{"compound": "RuCoNiCu₂Al₅", "space_group": "Amm2", "method": "hybrid DFT (HSE06)", "magnetic moment per atom [μ_B/atom]": 0.08}
{"compound": "FeOCl (iron(III) oxychloride)", "system": "nanosheet", "method": "DFT (LDA)", "remark": "not the ground state", "magnetic moment per atom [μ_B/atom]": 1.37}
{"compound": "Mg₃Gd₂Co₂", "space_group": "C2/m", "method": "BEEF-vdW", "remark": "doubtful", "magnetic moment per atom [μ_B/atom]": 1.94}
{"compound": "RhCo₇", "space_group": "P6̄m2", "system": "-1.2% equibiaxial strain in (112̄0)", "method": "DFT (r2SCAN)", "magnetic moment per atom [μ_B/atom]": 1.66}
{"compound": "Fe₇Co", "space_group": "Pmmm", "method": "rVV10", "magnetic moment per atom [μ_B/atom]": 2.21}
{"compound": "CoCuO₄", "space_group": "I4₁md", "system": "at 12 GPa", "method": "DFT (PBEsol)", "magnetic moment per atom [μ_B/atom]": 0.27}
{"compound": "Fe₂Ni", "space_group": "Cmcm", "method": "DFT (LDA)", "magnetic moment per atom [μ_B/atom]": 1.57}
{"compound": "Ru₃RhCo₆", "space_group": "P3m1", "method": "DFT (r2SCAN)", "magnetic moment per atom [μ_B/atom]": 1.05}
{"compound": "Ru₅Si₃", "space_group": "Cmmm", "method": "DFT (r2SCAN)", "magnetic moment per atom [μ_B/atom]": 0.17}
{"compound": "HfZrFe7", "space_group": "Cm", "method": "DFT (r2SCAN)", "magnetic moment per atom [μ_B/atom]": 1.67}
{"compound": "Ba₂RuFeO₆", "space_group": "Fm3̄m", "system": "+1.5% uniaxial deformation along [111], cell otherwise fixed", "method": "v2-sregTM", "magnetic moment per atom [μ_B/atom]": 0.77}
{"compound": "L12 FePt3", "space_group": "Pm-3m", "experimental value": "FePt3 (disordered fcc, Fm-3m): saturation moment per atom 1 μB (disordered by cold working, low temperature)", "method": "DFT (LDA)", "remark": "not the ground state", "magnetic moment per atom [μ_B/atom]": 1.04}